According to r²SCAN, amorphous Si90Sr10 oxynitride with 6% N (remark: a learned potential made the glass) has a static dielectric constant of 5.23.
At the r²SCAN level, amorphous (SiO2)0.571(Y2O3)0.2(Al2O3)0.157(B2O3)0.071 (remark: a learned potential made the glass) shows a static dielectric constant of 8.18.
At the r²SCAN level, amorphous Si0.79B0.21O0.851N0.696 (remark: a learned potential made the glass) shows a static dielectric constant of 5.58.
At the r²SCAN level, La0.95Ba0.05Ox glass (remark: a learned potential made the glass) shows a static dielectric constant of 25.9.
At the r²SCAN level, Zn0.41Ge0.3W0.2In0.09Ox glass (remark: a learned potential made the glass) shows a static dielectric constant of 11.4.
At the r²SCAN level, amorphous La2O3 (remark: a learned potential made the glass) shows a static dielectric constant of 25.8.
At the r²SCAN level, amorphous Si31Se26S43 (remark: a learned potential made the glass) shows a static dielectric constant of 5.45.
According to r²SCAN, amorphous (ZnO)0.762(MgO)0.18(Al2O3)0.058 (remark: a learned potential made the glass) has a static dielectric constant of 11.2.